Calculated properties

monoclinic Cd5MgS6 in Cm, -3.6% biaxial strain in the (010) plane
functional: DD-RSH-CAM
calculated band gap: 2.96 eV

tetragonal LaZn4 in I4/mmm, on the lattice of LaAu4
functional: HSE12
calculated band gap: 0.00 eV

orthorhombic IrRuSi2 in Pmn21
functional: HSE06 hybrid DFT
calculated band gap: 0.00 eV

rhombohedral BaBr6KRbSr in R3, on the lattice of RbKBaSrI6
functional: HSE06 hybrid DFT
calculated band gap: 5.19 eV

LiAgAl2Te4 in I-4
functional: PBE0
calculated band gap: 3.32 eV

monoclinic BaO18Pb2V6 in C2
functional: HISS
calculated band gap: 4.67 eV

BaMg2O3 in Immm
functional: DSH
calculated band gap: 6.16 eV

Ta2Pd in P4/nmm, +1.5% shear strain between [001] and [100]
functional: DFT (PBEsol)
calculated band gap: 0.00 eV

wurtzite MgS
functional: TASK
calculated band gap: 6.05 eV

monoclinic Cs2H6KN3 in Cm
functional: HISS+SOC
calculated band gap: 3.95 eV

tetragonal AgCoRu in I4mm
functional: DFT (PBEsol)
calculated band gap: 0.00 eV

rhombohedral AlGa3N4 in R3m
functional: HSE06 hybrid DFT
calculated band gap: 3.48 eV
measured: Al0.25Ga0.75N (alloy): optical gap 4.2 eV (film, nanostructure, 10 K, approximate absorption edge, waveguide layer in GaN quantum dot heterostructure, photoluminescence excitation)

Hf2SnS4Te2 in Cm
functional: vdW-DF-C09
calculated band gap: 0.00 eV

trigonal AgAuIn2Pd in P3m1, on the lattice of NiAuAgIn2
functional: HISS
calculated band gap: 0.00 eV

LaYAg2 in Fm-3m
functional: r²SCAN+SOC
calculated band gap: 0.00 eV

rhombohedral GaInP2 in R3m
functional: HSE06 hybrid DFT
calculated band gap: 1.59 eV
measured: Ga0.5In0.5P (alloy, F-43m): band gap 1.98 eV